Computed values

crystal  symmetry  method  result
Cs4Na3CaSbTe3 (20-1)  P21/m  r²SCAN+rVV10  χ (semilocal DFT) 0.79 eV; semilocal ionization energy 2.96 eV
KCuSc2S4  R3m  r²SCAN+rVV10  calculated band gap E_g 1.25 eV
CaGdTl2  Fm-3m  r2SCAN meta-GGA  maximum on-site magnetic moment 7.21 μ_B; J_s 0.00 T; magnitude of the spin polarisation P at the Fermi energy 0.00 %; lowest energy among non-FM spin configurations, referenced to FM -19 meV per magnetic atom
SrHf18C4N17  C2/m  r2SCAN meta-GGA  crystallographic density D_x 11.31 g/cc; energy relative to competing phases 19 meV/atom; crystal binding energy relative to isolated atoms 7.43 eV atom⁻¹; N(E_F) 0.14 per eV per atom